Calculated properties

According to HSE, an O vacancy (charge +1; the missing O was bonded to 1 In and 2 Ga; nearest metals In at 1.4 Å, Ga at 2.0 Å, Ga at 2.4 Å, In at 3.3 Å and Zn at 3.5 Å) in amorphous indium gallium zinc oxide with an atomic ratio of In:Ga:Zn = 2:3:1 (remark: not checked against measurements; a learned potential made the glass) has an energy relative to the mean of the two neighbouring charge states (positive if this form is never stable) of 1.73 eV.
According to HSE, interstitial H (charge 0; as H on metal; nearest metals Zn at 1.8 Å, Zn at 2.3 Å, Ga at 2.5 Å, Ga at 2.9 Å and Ga at 3.1 Å) in non-crystalline Ga-Zn oxide of metal composition Ga:Zn = 5:1 (remark: not checked against measurements; a learned potential made the glass) has an energy relative to the mean of the two neighbouring charge states (positive if this form is never stable, counting only the hydride at -1) of 1.97 eV.
According to HSE, an O vacancy with one H 3.1 Å away (charge 0; as a hydroxyl; the missing O was bonded to 1 In and 2 Ga; the metals nearest to the vacant site are Ga at 1.5 Å, Ga at 1.5 Å, Ga at 3.0 Å, In at 3.0 Å and In at 3.4 Å) in non-crystalline In-Ga oxide of metal composition In:Ga = 1:5 (remark: not checked against measurements; a learned potential made the glass) has an energy relative to the mean of the two neighbouring charge states (positive if this form is never stable) of 0.95 eV.